Crystal & Space group & Case & Theory & Volume [Å3/atom] \\
\hline
Ge1 Li2 Ra1 Se4 & No. 121 & -0.8% equibiaxial strain in (001) & r2SCAN & 26.7 \\
Pb1 Se2 Sn1 & No. 160 & - & HSE06 & 29.7 \\